Calculated properties

Na6Zn5Mo11N22 (P3m1, no. 156) was studied in DFT-PBEsol, where its energy of formation equals -0.48 eV per atom.
Within DFT-PBEsol, Mo3GeSi5 (Fmm2, no. 42) is found to have an energy of formation of -0.53 eV per atom.
TiMo4N3 (I4/mmm, no. 139) was studied in DFT (LDA), where its energy of formation equals -0.90 eV per atom.
MnCo2Al4 (R-3m, no. 166) was studied in DFT-r2SCAN, where its energy of formation equals -0.41 eV per atom.